First-principles data

* the gas-phase dissociative ionization e⁻ + Pt(C2H4)(CO)2 → Pt(C2H4)(CO) + CO⁺ + 2 e⁻: CCSD(T)//ωB97X-D3(BJ) (remark: not checked against measurements) thermodynamic energy threshold E$_{thr}$ at 0 K 15.26 eV
* metal-ferroelectric-metal stack of (001)-oriented P4mm PbZr$_{0.5}$Ti$_{0.5}$O$_3$ and Ir(001) electrodes at zero bias, 17 cation planes thick, ending in PbO, ordered alloy, fcc Ir strained to fit the film, abrupt single-domain model: PBEsol on r2SCAN+rVV10 geometries (remark: the same calculation in r2SCAN+rVV10 missed its lab check; includes any change in the interface's bonding) change in electron Schottky barrier height on polarization reversal (P away from minus toward the electrode) -0.07 eV
* gas-phase dissociative ionization e⁻ + SnMe2(CF3) → SnMe(CF3) + CH3⁺ + 2 e⁻: CCSD(T)//ωB97X-D3(BJ) (remark: not checked against measurements) thermodynamic energy threshold E$_{thr}$ at 0 K 11.38 eV
* gas-phase ligand-exchange reaction HfF$_4$ + Ga(CH$_3$)$_3$ → Hf(CH$_3$)F$_3$ + Ga(CH$_3$)$_2$F: PBE0-D3(BJ)//ωB97X-D3(BJ) (remark: not checked against measurements) 298 K reaction enthalpy 80.7 kJ/mol